Calculated properties

We ran rev-vdW-DF2 on the step in which adsorbed CH$_3$CH and adsorbed O react to give adsorbed CH$_3$C and adsorbed OH on Ru(10-11) and found that its C-H distance in the transition state (breaking bond) is 1.38 Å, its H-O distance in the transition state (forming bond) is 1.42 Å, its magnitude of the transition state's imaginary frequency (rigid slab) is 1296 cm-1, its net Bader charge on the adsorbate in the transition state is -1.05 e and its zero-point correction to the forward barrier is -0.14 eV.

We ran rev-vdW-DF2 on the step in which adsorbed CH$_3$C(CH$_2$)CH$_3$ and adsorbed O react to give adsorbed CH$_3$C(CH$_2$)CH$_2$ and adsorbed OH on Mo(321) and found that its C-H distance in the transition state (breaking bond) is 1.50 Å, its H-O distance in the transition state (forming bond) is 1.26 Å, its magnitude of the transition state's imaginary frequency (rigid slab) is 1470 cm-1, its net Bader charge on the adsorbate in the transition state is -1.55 e and its zero-point correction to the forward barrier is -0.17 eV.

When the reaction CH3C(CH2)(CH3)NH2* → CH3C(CH)(CH3)NH2* + H* on Cu(111) is calculated with rev-vdW-DF2, the C-H distance in the transition state (breaking bond) is 1.83 Å, the magnitude of the transition state's imaginary frequency (rigid slab) is 811 cm-1, the net Bader charge on the adsorbate in the transition state is -0.36 e and the zero-point correction to the forward barrier is -0.16 eV.

When the reaction CH3N(CH3)CH2CHN(CH3)CH3* → CH3N(CH3)CHCHN(CH3)CH3* + H* on Co(0001) is calculated with rev-vdW-DF2, the C-H distance in the transition state (breaking bond) is 1.45 Å, the magnitude of the transition state's imaginary frequency (rigid slab) is 871 cm-1, the net Bader charge on the adsorbate in the transition state is -0.34 e and the zero-point correction to the forward barrier is -0.16 eV.

We ran rev-vdW-DF2 on CH$_2$CCH$_2$(a) → CH$_2$CCH(a) + H(a) on RhAl(110)-Al/Rh and found that its C-H distance in the transition state (breaking bond) is 1.62 Å, its magnitude of the transition state's imaginary frequency (rigid slab) is 773 cm-1, its net Bader charge on the adsorbate in the transition state is -0.73 e and its zero-point correction to the forward barrier is -0.16 eV.

When the step in which adsorbed CH$_3$N(C)CH$_2$CN(CH$_2$)CH$_3$ and adsorbed O react to give adsorbed CH$_3$N(C)CH$_2$CN(CH)CH$_3$ and adsorbed OH on Ni(111) is calculated with rev-vdW-DF2, the C-H distance in the transition state (breaking bond) is 1.42 Å, the H-O distance in the transition state (forming bond) is 1.31 Å, the magnitude of the transition state's imaginary frequency (rigid slab) is 1591 cm-1, the net Bader charge on the adsorbate in the transition state is -1.39 e and the zero-point correction to the forward barrier is -0.17 eV.

We ran rev-vdW-DF2 on the reaction C2H2* → CHC* + H* on Ru/Si-terminated CsCl-type RuSi(110) and found that its C-H distance in the transition state (breaking bond) is 1.57 Å, its magnitude of the transition state's imaginary frequency (rigid slab) is 824 cm-1, its net Bader charge on the adsorbate in the transition state is -0.97 e and its zero-point correction to the forward barrier is -0.19 eV.

We ran rev-vdW-DF2 on the reaction Ir(CH2CHCHCH2)(Cp)* → Ir(CH2CHCCH2)(Cp)* + H* on Ir(111) and found that its C-H distance in the transition state (breaking bond) is 1.50 Å, its magnitude of the transition state's imaginary frequency (rigid slab) is 671 cm-1, its net Bader charge on the adsorbate in the transition state is 0.19 e and its zero-point correction to the forward barrier is -0.16 eV.

When the reaction Ir(C2H5)(CO)3* → Ir(C2H4)(CO)3* + H* on Al/Ir-terminated IrAl(110) is calculated with rev-vdW-DF2, the C-H distance in the transition state (breaking bond) is 1.53 Å, the magnitude of the transition state's imaginary frequency (rigid slab) is 763 cm-1, the net Bader charge on the adsorbate in the transition state is -0.94 e and the zero-point correction to the forward barrier is -0.14 eV.

We ran rev-vdW-DF2 on the step in which adsorbed CH$_2$CH and adsorbed O react to give adsorbed C$_2$H$_2$ and adsorbed OH on Rh(111) (remark: a lower path, on which other bonds change too, may exist) and found that its C-H distance in the transition state (breaking bond) is 1.41 Å, its H-O distance in the transition state (forming bond) is 1.35 Å, its magnitude of the transition state's imaginary frequency (rigid slab) is 1573 cm-1, its net Bader charge on the adsorbate in the transition state is -0.86 e and its zero-point correction to the forward barrier is -0.13 eV.

When the reaction tmeda* → CH3N(CH3)CH2CHN(CH3)CH3* + H* on Si-terminated CoSi2(111) (tmeda: tetramethylethylenediamine) is calculated with rev-vdW-DF2, the C-H distance in the transition state (breaking bond) is 1.43 Å, the magnitude of the transition state's imaginary frequency (rigid slab) is 803 cm-1, the net Bader charge on the adsorbate in the transition state is -0.16 e and the zero-point correction to the forward barrier is -0.16 eV.

When cleavage of hydrogen from surface-bound CHOH, with COH and H both staying adsorbed, on RuAl(100) terminated by aluminum is calculated with rev-vdW-DF2, the C-H distance in the transition state (breaking bond) is 1.92 Å, the magnitude of the transition state's imaginary frequency (rigid slab) is 616 cm-1, the net Bader charge on the adsorbate in the transition state is -1.90 e and the zero-point correction to the forward barrier is -0.14 eV.

When the decomposition of CH$_2$NC* to CHNC* and H* on the Sc/Si-terminated (010) surface of ScSi indexed with c < a < b is calculated with rev-vdW-DF2, the C-H distance in the transition state (breaking bond) is 1.70 Å, the magnitude of the transition state's imaginary frequency (rigid slab) is 999 cm-1, the net Bader charge on the adsorbate in the transition state is -1.91 e and the zero-point correction to the forward barrier is -0.18 eV.

When CH$_3$C(CH$_3$)N(a) → CH$_3$C(CH$_2$)N(a) + H(a) on NiSi(111)-Ni/Si is calculated with rev-vdW-DF2, the C-H distance in the transition state (breaking bond) is 1.54 Å, the magnitude of the transition state's imaginary frequency (rigid slab) is 1055 cm-1, the net Bader charge on the adsorbate in the transition state is -1.38 e and the zero-point correction to the forward barrier is -0.16 eV.

We ran rev-vdW-DF2 on the reaction CHNC(CH3)NCH* → CHNC(CH3)NC* + H* on Al/Co-terminated CoAl(110) and found that its C-H distance in the transition state (breaking bond) is 1.50 Å, its magnitude of the transition state's imaginary frequency (rigid slab) is 594 cm-1, its net Bader charge on the adsorbate in the transition state is -1.69 e and its zero-point correction to the forward barrier is -0.13 eV.

We ran rev-vdW-DF2 on CH$_3$NCHCH(a) → CH$_3$NCHC(a) + H(a) on CoSi(100)-Co/Si (remark: the barrier may be too low, as DFT didn't follow the whole path) and found that its C-H distance in the transition state (breaking bond) is 1.77 Å, its magnitude of the transition state's imaginary frequency (rigid slab) is 590 cm-1, its net Bader charge on the adsorbate in the transition state is -1.16 e and its zero-point correction to the forward barrier is -0.15 eV.